P63mc 4H-SiC with 1.56% substitution of C by Mg (7.6×10²⁰ cm⁻³), periodic array of neutral dopants, hexagonal site beside 4 Si, at the undoped r2SCAN lattice, site symmetry m, no SOC; TASK on r2SCAN geometries (remark: not checked against measurements; another form is close in energy, and other methods may prefer it); Mg-projected weight of the conduction-band edge 1.1 %; spin splitting at the bottom of the conduction band (E$_{minority}$ − E$_{majority}$) 0.066 eV